First-principles data

SevenNet-0 (machine-learned potential) gives In₂Os₂O₇ [Fd-3m] a GH of 67.74 GPa, a Hill-averaged Young's modulus of 180.3 GPa, an elastic stiffness constant C11 of 273.1 GPa, an elastic stiffness constant C12 of 130.5 GPa, an elastic stiffness constant C44 of 65.46 GPa and a VRH Poisson's ratio of 0.331.
MACE-MPA-0 (machine-learned potential) predicts that ordered GaP₀.₅As₀.₂₅Sb₀.₂₅ [R3m] has a GH of 32.89 GPa, a Hill-averaged Young's modulus of 84.12 GPa, an elastic stiffness constant C11 of 108.5 GPa, an elastic stiffness constant C12 of 39.69 GPa, an elastic stiffness constant C13 of 37.32 GPa and an elastic stiffness constant C33 of 125.5 GPa.
SevenNet-0 (machine-learned potential) gives ScFe3Mn3Sn6 [P6mm] a GH of 36.05 GPa, a Hill-averaged Young's modulus of 95.90 GPa, an elastic stiffness constant C11 of 143.6 GPa, an elastic stiffness constant C12 of 66.29 GPa, an elastic stiffness constant C13 of 59.61 GPa and an elastic stiffness constant C33 of 192.8 GPa.
Measurements on S (Fddd) find a Young's modulus of 19.4 GPa. Measurements on S (amorphous, glassy) find a shear modulus of 2.1 GPa (273 K). AM05 predicts that S (elemental sulfur) [P3₂21] (remark: doubtful: it relaxed to a cell whose proportions differ from the given one's by over 8%) has a GH of 4.48 GPa, a Hill-averaged Young's modulus of 11.02 GPa, an elastic stiffness constant C11 of 2.01 GPa, an elastic stiffness constant C12 of 0.44 GPa and an elastic stiffness constant C13 of 1.56 GPa.
When BaTiO3 (Pm-3m) is measured, the Young's modulus is 120 GPa (cubic, ceramic, above Tc), the C11 is 214 GPa (cubic), the C12 is 140 GPa (cubic) and the C44 is 108 GPa (cubic, single crystal, paraelectric phase). When BaTiO3 (tetragonal, P4mm) is measured, the shear modulus is 67 GPa (polycrystal, 293 K, isotropic average from single-crystal data). DFT (PBEsol) predicts that cubic barium titanium oxide has a GH of 116.8 GPa, a Hill-averaged Young's modulus of 287.9 GPa, an elastic stiffness constant C11 of 315.7 GPa, an elastic stiffness constant C12 of 110.8 GPa and an elastic stiffness constant C44 of 127.5 GPa.
MACE-MPA-0 (machine-learned potential) predicts that RuAl2 [I4/mmm] has a GH of 113.5 GPa, a Hill-averaged Young's modulus of 280.0 GPa, an elastic stiffness constant C11 of 273.2 GPa, an elastic stiffness constant C12 of 127.4 GPa, an elastic stiffness constant C13 of 113.2 GPa and an elastic stiffness constant C33 of 322.1 GPa.
PET-OMAD-S (machine-learned potential) predicts that InGa5Sb2As4 [Pm] has a GH of 29.53 GPa, a Hill-averaged Young's modulus of 75.01 GPa, a VRH Poisson's ratio of 0.270, an empirical Vickers hardness estimate of 4.459 GPa, a longitudinal sound velocity vl (polycrystalline) of 4.140 km/s and a transverse sound velocity vt of the polycrystalline aggregate of 2.324 km/s.
PET-OMAD-S (machine-learned potential) predicts that Hf₂Zr₂CN₃ [Imm2] has a GH of 152.6 GPa and a Hill-averaged Young's modulus of 378.4 GPa.